DFT results

PV2 (Pnma, no. 62) by DFT (r2SCAN) -> incompressibility 219 GPa